Calculated properties

Task: estimate the PET-OMATPES, in a cluster expansion on structures that the potential relaxed and DFT didn't result for LiNiAl<sub>2</sub> [Fm-3m, No. 225] (pair: Li Ni).
Answer: critical temperature for disordering predicted by a machine-learned interatomic potential's cluster expansion 3098 K, temperature for complete loss of chemical long-range order from an MLIP cluster expansion (CE) 3385 K, fraction of antisite defects at 1000 K (ML potential cluster expansion) 0.0 % and ordering energy from an MLIP-based cluster expansion 84 meV per atom